crystal, case, method, remark, bond dissociation energy at 0 K [eV]
gas-phase dissociation InMe2(SMe) → InMe2 + SMe, -, B2GP-PLYP-D3(BJ)//ωB97X-D3(BJ), not checked against measurements, 3.13
gas-phase dissociation HfCl2(OMe)2 → HfCl2(OMe) + OCH3, -, ωB97M-V//ωB97X-D3(BJ), not checked against measurements, 5.23
gas-phase dissociation Mo(NtBu)2 → Mo(NtBu) + NtBu, -, PBE0-D3(BJ)//ωB97X-D3(BJ), not checked against measurements; a ground state's spin is unsure, 4.79
fragmentation of BaCl into barium and chlorine atoms in the vapor phase, -, r2SCAN-D4//ωB97X-D3(BJ), not checked against measurements, 5.04
gas-phase dissociation AlH(iPr) → AlH + iPr, -, B2GP-PLYP-D3(BJ)//ωB97X-D3(BJ), not checked against measurements, 1.53
gas-phase dissociation InH2(SiMe3) → InH(SiMe3) + H, -, r2SCAN-D4//ωB97X-D3(BJ), not checked against measurements, 2.85
the gas-phase dissociation GaO → Ga + O, -, ωB97M-V//ωB97X-D3(BJ), not checked against measurements, 4.02
gas-phase dissociation GaH2(OMe) → GaH(OMe) + H, -, B2GP-PLYP-D3(BJ)//ωB97X-D3(BJ), not checked against measurements, 3.30
the gas-phase dissociation Ru(dmbd)(CO)2 → Ru(dmbd)(CO) + CO, "dmbd: 2,3-dimethylbutadiene", B2GP-PLYP-D3(BJ)//ωB97X-D3(BJ), not checked against measurements, 2.05
the gas-phase dissociation SiCl2(NEt2) → SiCl(NEt2) + Cl, -, r2SCAN-D4//ωB97X-D3(BJ), not checked against measurements, 2.97
gas-phase dissociation MeCH=NH → CH3CHN + H, parent molecule: ethanimine, B2GP-PLYP-D3(BJ)//ωB97X-D3(BJ), not checked against measurements, 3.74
the gas-phase dissociation Hf(NCO) → Hf + NCO, -, PBE0-D3(BJ)//ωB97X-D3(BJ), not checked against measurements; an atom's spin-orbit lowering may be too small, 5.24
GaF2Br → GaFBr + F (gas phase), -, CCSD(T)//ωB97X-D3(BJ), not checked against measurements, 5.24
gas-phase dissociation TiCp(OMe)2 → TiCp(OMe) + OCH3, -, ωB97M-V//ωB97X-D3(BJ), not checked against measurements, 4.33
the gas-phase dissociation Cu(PH3) → Cu + PH3, -, ωB97M-V//ωB97X-D3(BJ), not checked against measurements, 0.42
the gas-phase dissociation AlCl2Br → AlCl2 + Br, -, PBE0-D3(BJ)//ωB97X-D3(BJ), not checked against measurements, 4.14
the gas-phase dissociation Hf(MeCp)Me(OMe) → Hf(MeCp)(OMe) + CH3, -, B2GP-PLYP-D3(BJ)//ωB97X-D3(BJ), not checked against measurements, 3.10
IrH(PF3) → Ir(PF3) + H (gas phase), -, PBE0-D3(BJ)//ωB97X-D3(BJ), "not checked against measurements; includes a large, rough spin-orbit shift", 2.69
gas-phase dissociation SeMe(NCO) → Se(NCO) + CH3, -, B2GP-PLYP-D3(BJ)//ωB97X-D3(BJ), not checked against measurements, 2.53
the gas-phase dissociation SiCl2(OMe2) → SiCl2 + Me2O, -, PBE0-D3(BJ)//ωB97X-D3(BJ), not checked against measurements, 0.66
CH3Cl → CH2Cl + H (gas phase), -, B2GP-PLYP-D3(BJ)//ωB97X-D3(BJ), not checked against measurements, 4.12
CFBr3 → CBr3 + F (gas phase), -, r2SCAN-D4//ωB97X-D3(BJ), not checked against measurements, 4.32
the gas-phase dissociation AlH2(OH) → AlH2 + OH, -, B2GP-PLYP-D3(BJ)//ωB97X-D3(BJ), not checked against measurements, 5.53
the gas-phase dissociation C2H5Cl → C2H5 + Cl, parent molecule: chloroethane, r2SCAN-D4//ωB97X-D3(BJ), not checked against measurements, 3.41
the gas-phase dissociation AlMe2(NEtMe) → AlMe(NEtMe) + CH3, -, PBE0-D3(BJ)//ωB97X-D3(BJ), not checked against measurements, 3.42
the gas-phase dissociation InH3(NHMe2) → InH2(NHMe2) + H, -, CCSD(T)//ωB97X-D3(BJ), not checked against measurements, 3.19
gas-phase dissociation NiCl2(OMe2) → NiCl2 + Me2O, -, r2SCAN-D4//ωB97X-D3(BJ), not checked against measurements, 0.83
gas-phase dissociation Mo(NtBu)Me → Mo(NtBu) + CH3, -, B2GP-PLYP-D3(BJ)//ωB97X-D3(BJ), not checked against measurements; a ground state's spin is unsure; spin-contaminated, 2.83
gas-phase dissociation SnCl4(PMe3) → SnCl4 + PMe3, -, ωB97M-V//ωB97X-D3(BJ), not checked against measurements, 0.86
gas-phase dissociation Mo(CO)3(PMe3) → Mo(CO)3 + PMe3, -, r2SCAN-D4//ωB97X-D3(BJ), not checked against measurements, 1.80
the gas-phase dissociation ZnMe(SiCl3) → Zn(SiCl3) + CH3, -, ωB97M-V//ωB97X-D3(BJ), not checked against measurements, 3.07
gas-phase dissociation WCp2H2 → WCp2H + H, -, B2GP-PLYP-D3(BJ)//ωB97X-D3(BJ), not checked against measurements, 3.13